Relaxed structures from a DFT study of CH3I adsorbed on Si/Ti-terminated Ti5Si3(0001)

They can include metastable forms and reference structures, such as a clean host or a free molecule. Learned potentials proposed many of the starting structures, and made any amorphous part.

A slab (CH3ISi36Ti54, net moment 1.8 μB), relaxed in rev-vdW-DF2 with the first 48 atoms held:
95
Lattice="12.894 0 0 -6.447 11.1665 0 0 0 25" pbc="T T F"
Si 6.447 0.807 6
Si 2.525 1.458 6
Si 10.369 1.458 6
Ti 0 1.858 6
Ti 4.838 2.793 6
Ti 8.056 2.793 6
Si 0 4.529 6
Si 3.922 5.18 6
Si 8.972 5.18 6
Ti 6.447 5.58 6
Ti -1.609 6.515 6
Ti 1.609 6.515 6
Si 6.447 8.251 6
Si -2.525 8.902 6
Si 2.525 8.902 6
Ti 0 9.303 6
Ti -4.838 10.237 6
Ti 4.838 10.237 6
Ti 4.298 0 7.276
Ti 8.596 0 7.276
Ti -2.149 3.722 7.276
Ti 2.149 3.722 7.276
Ti -4.298 7.444 7.276
Ti 4.298 7.444 7.276
Ti 1.609 0.929 8.552
Ti 11.285 0.929 8.552
Ti 6.447 1.864 8.552
Si 3.922 2.264 8.552
Si 8.972 2.264 8.552
Si 0 2.915 8.552
Ti 4.838 4.651 8.552
Ti 8.056 4.651 8.552
Ti 0 5.586 8.552
Si -2.525 5.987 8.552
Si 2.525 5.987 8.552
Si 6.447 6.637 8.552
Ti -1.609 8.373 8.552
Ti 1.609 8.373 8.552
Ti 6.447 9.308 8.552
Si -3.922 9.709 8.552
Si 3.922 9.709 8.552
Si 0 10.36 8.552
Ti 4.298 0 9.829
Ti 8.596 0 9.829
Ti -2.149 3.722 9.829
Ti 2.149 3.722 9.829
Ti -4.298 7.444 9.829
Ti 4.298 7.444 9.829
Ti -1.579 6.533 11.039
Ti 4.876 10.26 11.048
Si 6.456 0.752 11.13
Si 2.561 1.478 11.093
Si 10.353 1.466 11.076
Ti 0.01 1.82 11.077
Ti 4.876 2.816 11.089
Ti 8.04 2.803 11.079
Si -0.003 4.492 11.107
Si 3.878 5.215 11.131
Si 9.017 5.206 11.135
Ti 6.447 5.561 11.08
Ti 1.563 6.526 11.057
Si 6.446 8.234 11.075
Si -2.559 8.919 11.107
Si 2.522 8.9 11.128
Ti -0.014 9.258 11.059
Ti -4.866 10.265 11.075
Ti 4.274 0.007 12.541
Ti 2.142 3.696 12.541
Ti 10.763 3.671 12.535
Ti 4.317 7.538 12.53
Ti 8.56 7.484 12.535
Ti 2.239 11.135 12.53
Ti 11.344 0.871 13.425
Ti 6.427 9.393 13.423
Ti 1.654 0.954 13.494
Ti 6.463 1.86 13.489
Ti 8.019 4.629 13.476
Ti 4.842 4.667 13.488
Ti -0.006 5.566 13.501
Si -2.575 5.958 13.5
Si 2.553 5.992 13.549
Ti -1.63 8.379 13.498
Si 0.02 10.381 13.553
Si 3.974 2.295 13.688
Si 8.954 2.26 13.677
Si 0.002 2.884 13.69
Si 6.434 6.624 13.679
Ti 1.68 8.412 13.67
Si -3.947 9.726 13.687
Si 3.911 9.704 13.99
I -0.214 7.324 15.703
C 3.098 9.22 15.706
H 2.155 8.617 15.766
H 3.831 8.613 16.258
H 2.867 10.145 16.253
